formula  symmetry  system  method  result
C4H10N2O2  Pnma  +0.8% biaxial strain in the (100) plane  PBEsol+D3  computed minimum direct band gap 4.359 eV
Zn2AuGaSe4  Amm2  -  GGA-PBEsol  formation enthalpy -0.41 eV atom⁻¹
MoNi<sub>5</sub>Al<sub>4</sub>  P4/mmm  ε<sub>biax</sub> = +1.5% in the (001) plane  AM05  density of states N(E) averaged over approximately E<sub>F</sub> ± 0.2 eV 0.630 states/eV per atom; strain energy per atom 2.446 meV per atom; average in-plane normal stress (+ tensile, − compressive) 2.415 GPa
MgCu<sub>2</sub>TiTe<sub>4</sub>  Pmm2  -  r²SCAN  volume 28.8 A^3/atom
Fe6CoNi  P-6m2  -  LDA (VWN)  net magnetization 2.07 Bohr magnetons per atom
ScGa  Pnma  -  GGA-PBEsol  K<sub>0</sub> 85 GPa
ZrTiCo2  Fm-3m  -  GGA-PBEsol  net magnetization 0.25 Bohr magnetons per atom
O  P4<sub>2</sub>/mnm  external pressure of 4 GPa  DFT-LDA  volume 11.4 A^3/atom